First-principles data

Rh(cyclo[CCHCHCHCH])(cod)* → Rh(cod)* + cyclo[CCHCHCHCH]* on Rh(211) (cod: 1,5-cyclooctadiene) was studied in harmonic transition-state theory on r²SCAN+rVV10//rev-vdW-DF2 (remark: the same calculation in rev-vdW-DF2 missed its lab check on barriers; no saddle, and the path may rise further; the slab's lower magnetic state isn't used), where its log10 of the forward rate constant in s⁻¹ (200 °C) equals 7.4, its log10 of the forward rate constant in s⁻¹ (300 °C) equals 8.4, its log10 of the forward rate constant in s⁻¹ (400 °C) equals 9.1 and its log10 of the backward rate constant in s⁻¹ (300 °C, per site at unit coverages) equals 2.9.
Within HSE06, H at an interstitial site in low-density amorphous InGaZnO₄, ρ = 4.75 g cm⁻³ (number of atoms: 168, sample index: 6, Fermi level: CBM, reference: ½H₂) (remark: a learned potential made the glass; not checked against measurements) is found to have a formation energy at the most stable site (charge +1) of -0.96 eV and a formation energy at the most stable site (charge -1, counting only the hydride at -1) of 0.05 eV.
The reaction GaCl3(g) → GaCl2* + Cl* (dissociative adsorption) at two neighbouring atoms of a step's edge (bare Si and bare Si) on stepped silicon (001)-(2×1) surface, nonrebonded SB edge structure, all other surface sites capped by H (4.73 nm² slab cell) was studied in RPBE//r²SCAN+rVV10 (remark: not checked against measurements), where its reaction energy (from the separated reactants to the product) equals -1.83 eV.
A C atom (bonded to 2 H, N and C; one of 2 alike) of intact adsorbed SiH3(NEt2) on bare CoSi2(111), ending in a Si-Co-Si trilayer (coverage 0.91 per nm²) was studied in RPBE ΔSCF on r²SCAN+rVV10 geometries (remark: its lab check passed, but had no case like this; at best metastable, as a reacted form is lower), where its core-level C 1s binding energy (from the Fermi level, calibrated to one measured line) equals 285.68 eV.